Computed values

We ran DFT-r2SCAN on Cs$_{2}$Sb$_{2}$STe$_{2}$Se (P1, no. 1) and found that its density is 4.184 g/cm³, its mean distance to the nearest neighbour is 2.856 Å, its lattice constant a is 7.057 Å, its lattice constant b is 7.353 Å, its lattice constant c is 7.364 Å and its mean distance from the Cs site to its 5 nearest neighbours is 3.756 Å.
When InAl2As3 (I-4m2) is calculated with DFT-r2SCAN, the density is 4.430 g/cm³, the mean distance to the nearest neighbour is 2.493 Å, the lattice constant a is 4.109 Å, the lattice constant c is 17.47 Å and the mean distance from the As site to its 4 nearest neighbours is 2.520 Å.
We ran DFT-PBEsol on SnV$_{3}$C$_{2}$Ge$_{2}$ (Pmm2, no. 25) and found that its density is 5.463 g/cm³, its mean distance to the nearest neighbour is 2.084 Å, its lattice constant a is 3.376 Å, its lattice constant b is 3.407 Å, its lattice constant c is 11.65 Å and its mean distance from the V site to its 2 nearest neighbours is 1.891 Å.
When CdZn$_{5}$STe$_{3}$Se$_{2}$ (Cm, no. 8) is calculated with DFT-HSE06, the density is 5.326 g/cm³, the mean distance to the nearest neighbour is 2.501 Å, the lattice constant a is 15.68 Å, the lattice constant b is 4.191 Å, the lattice constant c is 9.988 Å and the β of the conventional cell is 105.9 °.
We ran DFT-r2SCAN on LiCuHgPbTe4 (I-4) and found that its density is 6.316 g/cm³, its mean distance to the nearest neighbour is 2.668 Å, its lattice constant a is 6.463 Å, its lattice constant c is 12.45 Å, its mean distance from Cu to its 4 nearest neighbours is 2.564 Å and its mean distance from Li to its 4 nearest neighbours is 2.750 Å.
We ran DFT-r2SCAN on Li$_{2}$SrTiO$_{4}$ (I$\bar{4}$2m, no. 121) and found that its density is 3.687 g/cm³, its mean distance to the nearest neighbour is 1.960 Å, its lattice constant a is 5.313 Å, its lattice constant c is 6.808 Å and its mean distance from the Sr site to its 8 nearest neighbours is 2.641 Å.
When Hf$_{3}$ScPd$_{2}$Au$_{6}$ (I4mm, no. 107) is calculated with DFT-r2SCAN, the density is 15.25 g/cm³, the mean distance to the nearest neighbour is 2.845 Å, the lattice constant a is 4.980 Å, the lattice constant c is 17.34 Å, the mean distance from Sc to its 10 nearest neighbours is 2.874 Å and the mean distance from Hf to its 10 nearest neighbours is 2.879 Å.
When TiPd$_{3}$ (I4/mmm, no. 139) is calculated with DFT-r2SCAN, the density is 10.27 g/cm³, the mean distance to the nearest neighbour is 2.757 Å, the lattice constant a is 3.906 Å, the lattice constant c is 7.783 Å and the mean distance from the Ti site to its 12 nearest neighbours is 2.758 Å.
We ran DFT-r2SCAN on VPt$_{2}$ (Cmcm, no. 63) and found that its density is 16.87 g/cm³, its mean distance to the nearest neighbour is 2.668 Å, its lattice constant a is 8.244 Å, its lattice constant b is 4.727 Å, its lattice constant c is 4.457 Å and its mean distance from the V site to its 10 nearest neighbours is 2.711 Å.
We ran DFT-r2SCAN on CrAg$_{8}$ (I4/mmm, no. 139) and found that its density is 9.807 g/cm³, its mean distance to the nearest neighbour is 2.886 Å, its lattice constant a is 8.694 Å, its lattice constant c is 4.099 Å and its mean distance from the Ag site to its 12 nearest neighbours is 2.899 Å.
We ran DFT-r2SCAN on SbAsN$_{6}$ (R3, no. 146) and found that its density is 4.950 g/cm³, its mean distance to the nearest neighbour is 1.580 Å, its lattice constant a is 7.048 Å, its lattice constant c is 6.569 Å and its mean distance from the N site to its first shell of neighbours is 1.545 Å.
When ordered Mg$_{0.5}$Zn$_{0.5}$Se (P$\bar{4}$m2, no. 115) is calculated with DFT-r2SCAN, the density is 4.207 g/cm³, the mean distance to the nearest neighbour is 2.493 Å, the mean distance from Zn to its 4 nearest neighbours is 2.473 Å and the mean distance from Mg to its 4 nearest neighbours is 2.555 Å.
When Pt$_{3}$Ni$_{3}$Ge$_{2}$Si (P$\bar{6}$2m, no. 189) is calculated with DFT-r2SCAN, the density is 13.03 g/cm³, the mean distance to the nearest neighbour is 2.376 Å, the lattice constant a is 6.245 Å, the lattice constant c is 3.527 Å and the mean distance from the Pt site to its 11 nearest neighbours is 2.696 Å.
We ran DFT-PBEsol on CdCl3 (C2) and found that its density is 2.818 g/cm³, its mean distance to the nearest neighbour is 2.392 Å, its lattice constant a is 11.84 Å, its lattice constant b is 6.094 Å, its lattice constant c is 8.701 Å and its β of the conventional cell is 124.8 °.
We ran DFT-r2SCAN on MgCd$_{3}$Ge$_{2}$O$_{8}$ (R$\bar{3}$m, no. 166) and found that its density is 6.310 g/cm³, its mean distance to the nearest neighbour is 1.913 Å, its lattice constant a is 6.097 Å, its lattice constant c is 15.57 Å and its mean distance from the Ge site to its 4 nearest neighbours is 1.784 Å.
When Na4Cd2S2TeSe (Cm) is calculated with DFT-r2SCAN, the density is 3.890 g/cm³, the mean distance to the nearest neighbour is 2.699 Å, the lattice constant a is 16.18 Å, the lattice constant b is 4.520 Å, the lattice constant c is 7.826 Å and the β of the conventional cell is 118.8 °.
When BaSrAuP (F$\bar{4}$3m, no. 216) is calculated with DFT-r2SCAN, the density is 6.566 g/cm³, the mean distance to the nearest neighbour is 3.338 Å, the lattice constant a is 7.709 Å and the mean distance from the P site to its 8 nearest neighbours is 3.338 Å.
When ordered Ti$_{5}$Al$_{0.5}$Ga$_{0.5}$ (C2/m, no. 12) is calculated with DFT-r2SCAN, the density is 4.767 g/cm³, the mean distance to the nearest neighbour is 2.852 Å, the lattice constant a is 8.106 Å, the lattice constant b is 8.067 Å, the lattice constant c is 6.457 Å and the β of the conventional cell is 108.3 °.
When CdY4Se7 (Cm) is calculated with DFT-PBEsol, the density is 5.710 g/cm³, the mean distance to the nearest neighbour is 2.789 Å, the lattice constant a is 13.06 Å, the lattice constant b is 3.941 Å, the lattice constant c is 11.98 Å and the β of the conventional cell is 105.5 °.
We ran r²SCAN+D3(BJ) on ZrTaSi2Te2 (Imma) and found that its density is 7.490 g/cm³, its mean distance to the nearest neighbour is 2.697 Å, its lattice constant a is 5.075 Å, its lattice constant b is 5.078 Å, its lattice constant c is 20.08 Å and its mean distance from Ta to its 8 nearest neighbours is 2.794 Å.
We ran DFT-HSE06 on RbNaZn$_{2}$P$_{2}$ (P$\bar{3}$m1, no. 164) and found that its density is 3.578 g/cm³, its mean distance to the nearest neighbour is 2.691 Å, its lattice constant a is 4.077 Å, its lattice constant c is 9.710 Å and its mean distance from the Na site to its 12 nearest neighbours is 3.164 Å.
We ran DFT-r2SCAN on ScPt$_{2}$Sn (I4/mmm, no. 139) and found that its density is 12.98 g/cm³, its mean distance to the nearest neighbour is 2.845 Å, its lattice constant a is 4.585 Å, its lattice constant c is 6.741 Å and its mean distance from the Pt site to its 12 nearest neighbours is 2.977 Å.
We ran DFT-r2SCAN on Sc$_{2}$TiGeO$_{7}$ (Cm, no. 8) and found that its density is 3.783 g/cm³, its mean distance to the nearest neighbour is 1.836 Å, its lattice constant a is 6.477 Å, its lattice constant b is 8.811 Å, its lattice constant c is 5.065 Å and its β of the conventional cell is 101.8 °.
When Hf$_{2}$LiGa (Fm$\bar{3}$m, no. 225) is calculated with DFT-r2SCAN, the density is 10.15 g/cm³, the mean distance to the nearest neighbour is 2.846 Å, the lattice constant a is 6.572 Å and the mean distance from the Li site to its 8 nearest neighbours is 2.846 Å.